Simulation summary

* MgZn2S3 (Imm2), at 600 K: r2SCAN a-axis lattice thermal conductivity 8.3 W/(m K), lattice thermal conductivity along the b axis 7.2 W/(m K), c-axis phonon thermal conductivity kph 7.3 W/(m K)
* O3-type sodium thiochromite: r2SCAN F_vib including zero-point energy at 50 K 42 meV/atom, F_vib including zero-point energy at 100 K 40 meV/atom, F_vib including zero-point energy at 200 K 28 meV/atom, F_vib including zero-point energy at 298 K 6 meV/atom, F_vib including zero-point energy at 600 K -103 meV/atom, F_vib including zero-point energy at 1000 K -305 meV/atom
* Li8N2Te (I41md): r2SCAN (remark: signs depend on the cell's orientation) electro-optic coefficient r13 0.47 pm/V, electro-optic coefficient r33 0.23 pm/V, electro-optic coefficient r51 0.10 pm/V
* clinopyroxene CaZnGe2O6 (C2/c), at 600 K: r2SCAN phonon frequency at 50% of cumulative κ_lat (grain size 100 nm) 73 cm⁻¹, phonon frequency at 90% of cumulative κ_lat (grain size 100 nm) 287 cm⁻¹
* Ag2 Ge1 O6 Te1 (#146): r2SCAN (remark: signs depend on the cell's orientation) electro-optic coefficient r33 1.10 pm/V, electro-optic coefficient r22 0.35 pm/V, electro-optic coefficient r41 -0.34 pm/V, electro-optic coefficient r51 0.30 pm/V, electro-optic coefficient r11 -0.26 pm/V, electro-optic coefficient r13 -0.23 pm/V
* Al1 Fe1 O6 Y2 (#14), 300 K: r2SCAN+U phonon frequency at 50% of cumulative κ_lat (grain size 100 nm) 93 cm⁻¹, phonon frequency at 90% of cumulative κ_lat (grain size 100 nm) 287 cm⁻¹
* Br2 O1 Rb4 (#139), hole carriers: HSE06 + spin-orbit coupling maximum power factor divided by relaxation time at 300 K 28 ×10¹⁰ W/(m K² s), maximum power factor divided by relaxation time at 600 K 52 ×10¹⁰ W/(m K² s), maximum power factor divided by relaxation time at 900 K 66 ×10¹⁰ W/(m K² s)
* Ga2 S2 Se2 Sr1 (#66): r2SCAN+rVV10 Se a-axis RMS displacement at 298 K 0.097 Å, rms displacement u_rms of Se along [010] at T = 298 K 0.117 Å, u_rms,∥c(Se, 298 K) 0.094 Å, S a-axis RMS displacement at 298 K 0.099 Å, rms displacement u_rms of S along [010] at T = 298 K 0.098 Å, u_rms,∥c(S, 298 K) 0.113 Å